Calculated properties

## Si(110) surface with all other sites capped by H, band of the rock of SiH3 bonded to Ge (2 modes per cell) at the reacting site after the step SiH4(g) → SiH3* + H* (at two bonded surface atoms (bare Ge and bare Ge)), 1.3 nm² cell
GGA-PBEsol results
remark: the product may have lower forms
harmonic vibrational frequency (intensity-weighted average): 482 cm⁻¹

## α-quartz SiO2 (space group P3221), C on O's site next to S on O's site, charge +1, C1 symmetry, local vibrational mode: the only one, in a phonon gap
r²SCAN results
remark: its lab check passed, but had no case like this
harmonic wavenumber: 965 cm⁻¹
ω_harm (¹²C → ¹³C at the defect's C): 935 cm⁻¹